rhombohedral RuCoNi2 (space group No. 166) by PBEsol => bulk modulus K 253 GPa
trigonal Sn2GeSe3 (space group No. 156), point defect Se_Sn^{0} (site 2 of 2), 24-atom supercell, elemental reference states by PBEsol => energy of formation 1.9 eV
orthorhombic Sr2OTe (space group No. 63), point defect Sb_Te, substitution level 1/8 by SevenNet-0 (machine-learned potential) => ΔE_sub 1.8 eV
monoclinic KTaO3 (space group No. 15), point defect V_Ta^{0} (4-fold site), 40-atom supercell, elemental reference states by HSE06 (remark: doubtful: it includes the strain energy of another functional's geometry) => energy of formation 12.3 eV
orthorhombic ordered Al0.75In0.25O (space group No. 38) by rSCAN => average volume per atom 14 Å³ per atom
orthorhombic NiCuSn2 (space group No. 51), point defect V_Cu^{0}, 32-site supercell by vdW-DF2 => electronic density of states near the Fermi level (within about 0.4 eV) 0.487 states/eV per atom
tetragonal LaPt3B (space group No. 99), point defect Au_Pt (9-fold site), 5.56% Au substitution by r²SCAN => unit-cell parameter a 4.047 angstrom, lattice constant c 5.148 angstrom, d_avg (doped site to nearest atom) 2.236 angstrom, lattice volume change on a per-atom basis 0.540 %
tetragonal Y2SiS (space group No. 141) by r2SCAN+SOC => electronic density of states near the Fermi level (within about 0.4 eV) 0.196 states/eV per atom
monoclinic V2Ti2O7 (space group No. 12), point defect Al_Ti, substitution level 1/6 by r²SCAN => unit-cell parameter a 6.135 angstrom, lattice parameter b 8.491 angstrom, lattice constant c 5.073 angstrom, average nearest-neighbor distance at the 5-coordinate dopant site 1.837 angstrom, lattice volume change on a per-atom basis -1.270 %
orthorhombic CsCuZrSe3 (space group No. 63), point defect Zr_Cu^{0}, 36-atom supercell, elemental reference states by r²SCAN => energy of formation -0.2 eV
Zr2CoGa (space group P21/m), (010) surface, 5.6 Å film by r²SCAN => electronic density of states near the Fermi level (within about 0.2 eV) 0.992 states/eV per atom
cubic TaFe (space group No. 221) by PET-OMat-S (machine-learned potential) => average volume per atom 14 Å³ per atom
tetragonal Pt2CuGa (space group No. 139), (100) facet, d_slab = 7.9 Å by PBEsol => calculated band gap 0.0 eV
Ti2SnPtS8 (space group P3m1), neutral Ti vacancy (site 2 of 2), 36-atom cell by HSE06 => calculated largest gap near EF 0.983 eV, calculated ε(lowest unoccupied) − ε(highest occupied) 0.983 eV
tetragonal LaPd2Ga2 (space group No. 129) by PET-OMAD-S (machine-learned potential) (remark: doubtful: it relaxed to a cell whose proportions differ from the given one's by over 8%) => average volume per atom 19 Å³ per atom
InGaTe3 (space group P21/c) by HSEsol+SOC => calculated Eg^dir 1.099 eV
orthorhombic CaYIr2Ga (space group No. 44) by PBEsol => elastic Debye temperature θD 265.8 K
orthorhombic Ba2AgZn3 (space group No. 69) by r²SCAN => electronic density of states near the Fermi level (within about 0.4 eV) 0.720 states/eV per atom
tetragonal Sc3ZrSn2 (space group No. 115), point defect V_Zr^{0}, 24-atom supercell, elemental reference states by HSE06 (remark: doubtful: it includes the strain energy of another functional's geometry) => energy of formation 1.4 eV
Fe4Ni5, thin (100)-oriented layer, ~11 Å thick ({110} of the parent cubic lattice) by PBEsol => total magnetic moment per atom 1.6 μ_B/atom
tetragonal ordered Hf0.5Zr0.5Pt (space group No. 99) by PET-OMat-S (machine-learned potential) => G_Hill 41.07 GPa, polycrystalline Young's modulus (Hill) 112.1 GPa, elastic tensor component C11 178.9 GPa, elastic tensor component C12 112.6 GPa, elastic tensor component C13 115.1 GPa, elastic tensor component C33 201.9 GPa
ZrTaC2, thin (010)-oriented layer, film thickness ~9 Å by PBEsol => electronic density of states near the Fermi level (within about 0.2 eV) 0.198 states/eV per atom
monoclinic AuAsTe (space group No. 12), (100) facet, d_slab = 17.7 Å by r2SCAN+rVV10 => WF 4.8 eV
Ti2GaC MAX phase (space group No. 194), point defect O_C, substitution level 1/8 by r²SCAN => unit-cell parameter a 3.063 angstrom, lattice constant c 13.28 angstrom, average nearest-neighbor distance at the 6-coordinate dopant site 2.116 angstrom, lattice volume change on a per-atom basis -0.880 %